DFT results

otherwise clean Si(001)-2x1 strained in plane by −1.5%, reaction SiH2* → SiH* + H* (decomposition of an adsorbed fragment; the group's H moves to a surface Si atom that is bonded to its site) bridging neighbouring atoms of two dimers in one row (Si and Si), 2.29 nm² supercell; rev-vdW-DF2//r²SCAN+rVV10 (remark: r2SCAN+rVV10 missed its lab check on barriers; a spin crossing wasn't calculated; a state with two lone dangling bonds may have a lower, spin-polarized form); activation barrier 0.77 eV
Cl-covered Si(001)-2×1, reaction PH3(g) + Cl* → PH2* + HCl(g) (exchange with a surface group; the two bonds swap partners) at a surface Ge atom next to Ge, 2.36 nm² supercell; HSE06-D3(BJ)//r²SCAN+rVV10 (remark: not checked against measurements); activation barrier (from the adsorbed state) 0.61 eV; transition-state energy (relative to the separated reactants) 0.43 eV; reverse barrier (from an intermediate) 0.31 eV
α-cristobalite SiO2(101) with 4.9 Q3 silanols per nm², etch step (*O)3SiH + H2O(g) → (*O)2SiH(OH) + *OH (H2O breaking the Si-O back bond), 1.63 nm² supercell; rev-vdW-DF2//r²SCAN+rVV10 (remark: r2SCAN+rVV10 missed its lab check on barriers); activation barrier (from the adsorbed state) 1.79 eV; transition-state energy (relative to the separated reactants) 1.16 eV; reverse barrier 0.68 eV
a-HfO2 slab with 6.7 surface OH per nm², reaction C3H9OSi* + H* → C3H10OSi at a full inhibitor layer of hexamethyldisilazane (bound by SiMe3(NHSiMe3) + H* → SiC3H9* + SiC3H11N; 2.5 per nm²), surface cell area 1.19 nm²; HSE06-D3(BJ)//r²SCAN+rVV10 (remark: r2SCAN+rVV10 missed its lab check on layers' densities and losses; one patch of a glass that a learned potential made); activation barrier 0.80 eV; reaction energy (to the adsorbed products) 0.78 eV; reaction energy (to the separated products) 2.31 eV; desorption energy of the gaseous product 1.53 eV
pristine (100) surface of TiN, reaction WF6 → WF5* + F* at a full inhibitor layer of acetic acid (bound by AcOH → C2H3O2* + ½ H2; 5.6 per nm²), surface cell area 1.78 nm²; optB88-vdW//r²SCAN+rVV10 (remark: not checked against measurements; from a constrained structure, not a true saddle; its electronic state is in doubt; other bonds change too; the adsorbed precursor is ionized, so this holds only at about one per cell; the inhibitors move aside, over an unknown barrier); activation barrier (from the adsorbed state) 0.91 eV
(0001) surface of β-Si3N4 terminated by NH2 (6.0 nm⁻²) and NH (6.0 nm⁻²), etch step (*N)2(*NH)SiCl + HF(g) → (*N)2(*NH)SiF + HCl(g) (HF replacing Cl), cell area 1.50 nm²; HSE06-D3(BJ)//r²SCAN+rVV10 (remark: r2SCAN+rVV10 missed its lab check on barriers); activation barrier (from the adsorbed state) 1.57 eV; transition-state energy (relative to the separated reactants) 1.09 eV; reverse barrier (from the adsorbed products) 1.90 eV
amorphous Al2O3 with 7.2 OH per nm², reaction [C6H5N]H* + Ru(EtCp)2 → [C6H5N]Ru(EtCp)* + EtCpH (Ru(EtCp)2 = bis(ethylcyclopentadienyl)ruthenium) at a full inhibitor layer of aniline (bound by aniline + OH* → C6H6N* + H2O; 4.5 per nm²), less one molecule per cell,, 1.11 nm² cell; r²SCAN+rVV10 (remark: not checked against measurements; a higher saddle may lie on the way; crowded by its periodic images; one patch of a glass that a learned potential made; the slab has a lower form); activation barrier (from the adsorbed state) 3.94 eV